Hf3SnO8 (P2, No. 3); r2SCAN; refractive indices for light polarised (along b) 2.043; refractive indices for light polarised (at θ = 88° from z and φ = 180° from x) 2.078; refractive indices for light polarised (at θ = 2° from z and φ = 0° from x) 2.111
Cs4Au6S5 (P31m, No. 157); r2SCAN and r2SCAN+rVV10; refractive indices for light polarised (across c) 2.172; refractive indices for light polarised (along c) 1.936
Y2ScInS6 (R3, No. 146); r2SCAN; refractive indices for light polarised (across c) 2.563; refractive indices for light polarised (along c) 2.557
RbAs (P212121); r2SCAN and r2SCAN+rVV10; refractive indices for light polarised (along a) 3.045; refractive indices for light polarised (along b) 2.242; refractive indices for light polarised (along c) 2.233
Ba2TiGe2O8 (P4bm); r2SCAN; refractive indices for light polarised (across c) 1.823; refractive indices for light polarised (along c) 1.789
ordered In0.5Al0.5Sb (I-42d, No. 122); r2SCAN; refractive indices for light polarised (across c) 3.476; refractive indices for light polarised (along c) 3.443
AgAuAl2Te4 (I-42m, No. 121); r2SCAN; refractive indices for light polarised (across c) 2.944; refractive indices for light polarised (along c) 3.049
AgZn2GaO4 (I-42m, No. 121); r2SCAN; refractive indices for light polarised (across c) 2.230; refractive indices for light polarised (along c) 2.200
ordered Ba0.75Ca0.25O (Amm2, No. 38); r2SCAN; refractive indices for light polarised (along a) 1.950; refractive indices for light polarised (along b) 1.953; refractive indices for light polarised (along c) 1.932
Sb6O5F8 (P1, No. 1); r2SCAN and r2SCAN+rVV10; refractive indices for light polarised (at θ = 83° from z and φ = −90° from x) 1.762; refractive indices for light polarised (at θ = 9° from z and φ = 54° from x) 1.796; refractive indices for light polarised (at θ = 85° from z and φ = 179° from x) 1.936
SrAs2O4 (C2); r2SCAN and r2SCAN+rVV10; refractive indices for light polarised (at θ = 23° from z and φ = 180° from x) 1.721; refractive indices for light polarised (at θ = 67° from z and φ = 0° from x) 1.756; refractive indices for light polarised (along b) 1.860
ordered Mg0.5Cd0.5Te (Amm2, No. 38); r2SCAN; refractive indices for light polarised (along a) 2.502; refractive indices for light polarised (along b) 2.442; refractive indices for light polarised (along c) 2.362
Cs2LiAsO4 (Cmc21, No. 36); r2SCAN; refractive indices for light polarised (along a) 1.664; refractive indices for light polarised (along b) 1.656; refractive indices for light polarised (along c) 1.657
plumboselite (Pb3O2(SeO3)) (Cmc21, No. 36); r2SCAN; refractive indices for light polarised (along a) 2.281; refractive indices for light polarised (along b) 2.241; refractive indices for light polarised (along c) 2.209
ordered HfSe1.5S1.5 (Pm, No. 6); r2SCAN and r2SCAN+rVV10; refractive indices for light polarised (at θ = 3° from z and φ = 180° from x) 2.338; refractive indices for light polarised (at θ = 87° from z and φ = 0° from x) 2.928; refractive indices for light polarised (along b) 3.005
Mg2ZnTe3 (Cc, No. 9); r2SCAN; refractive indices for light polarised (at θ = 69° from z and φ = 0° from x) 2.395; refractive indices for light polarised (along b) 2.395; refractive indices for light polarised (at θ = 21° from z and φ = 180° from x) 2.409